First-principles data

We ran r2SCAN on rhombohedral Na2NiBeGa4As3 (R3m, no. 160) and found that its ΔEf is -0.43 eV atom⁻¹.
We ran r2SCAN on triclinic Bi4Fe3CrO12 (P1, no. 1) and found that its cell volume per atom is 12.3 Å³ per atom.
When rhombohedral PbBiNiNbO6 (R3, no. 146) is calculated with r2SCAN+U, the ρ is 8.51 g/cc.
When triclinic TaSbO5 (P-1, no. 2) is calculated with DD-r2SCANH with spin-orbit coupling, the excess of the smallest direct bandgap over the fundamental bandgap at the DD-r2SCANH level is 0.16 eV.
When BiCuSn2Se4 (R3m) is calculated with r2SCAN, the cell volume per atom is 26.0 Å³ per atom.
When α-CuMoO4 (P-1, no. 2) is calculated with r2SCAN+U, the B0 is 72 GPa. In the lab, CuMoO4 (α, P-1) shows a bulk modulus of 62 GPa (third-order Birch-Murnaghan fit, B' = 5.1, high-pressure powder XRD).
We ran r2SCAN on triclinic Sn4MoO11 (P-1, no. 2) and found that its ΔEf is -1.89 eV atom⁻¹.
When tetragonal LiTiO2 (I4_1/amd, no. 141) is calculated with r2SCAN, the ρ is 4.16 g/cc, the formation energy ΔEcp relative to the most competing phases is -18 meV atom⁻¹ and the electronic DOS g(EF) is 0.26 per eV per atom. In the lab, LiTiO2 (Fm-3m) shows a density of 3.8 g/cm³ (powder, cubic, disordered Li and Ti).
We ran r2SCAN on Ti3GaC4 (Pm-3m) and found that its cell volume per atom is 10.3 Å³ per atom.
When pyrite-type PtSb2 is calculated with r2SCAN+rVV10, the ρ is 10.71 g/cc, the formation energy ΔEcp relative to the most competing phases is -199 meV atom⁻¹, the cohesive energy (E_coh) is 4.43 eV atom⁻¹ and the electronic DOS g(EF) is 0.04 per eV per atom. As measured, PtSb2 (Pa-3) has a density of 10.97 g/cm³ (geversite, X-ray density).
We ran HSE06 on orthorhombic AlB2N3 (Imm2, no. 44) and found that its ΔEf is -1.12 eV atom⁻¹.
When triclinic Sr4Bi3SbO12 (P-1, no. 2) is calculated with r2SCAN, the ρ is 7.10 g/cc, the formation energy ΔEcp relative to the most competing phases is 6 meV atom⁻¹ and the cohesive energy (E_coh) is 4.65 eV atom⁻¹.